First-principles data

PET-MAD-S 1.6 (machine-learned potential) gives BaSrAg2Te2F2 in P4mm a volume of 24 Å3/atom.
vdW-DF gives HfRuBr6 in P-31m (remark: doubtful) a CBM effective mass of 2.20 m0.